orthorhombic RhCoAs (Pnma, No. 62), (210) surface, outermost layer As, subsurface Rh / r2SCAN / site-projected magnetic moment of the outermost Co atoms: 1.51 Bohr magnetons
orthorhombic ZnCo2Y6 (Immm, No. 71), (101) surface, outermost layer half a layer of Zn, subsurface YCo / r2SCAN / site-projected magnetic moment of the outermost Co atoms: 1.29 Bohr magnetons